crystal  system  functional  remark  Ead (negative values indicate attraction to the surface) [eV]
adsorption structure of Si2H6 on dehydrated a-SiO2 bearing 1.4 free OH nm⁻² and strained, surface-exposed silicon atoms  intact molecule, surface coverage 0.69 nm^-2  r²SCAN+rVV10  this method missed its lab check; one small patch, and a learned potential made the glass; the surface is metastable, as it has a lower form; at best metastable, as a reacted form is lower in r2SCAN+rVV10  -0.50
MeOH adsorbed on hydroxylated monoclinic HfO2(001), with 7.6 bridging OH per nm²  intact molecule, surface coverage 0.95 nm^-2  r²SCAN+rVV10  not checked against measurements  -1.15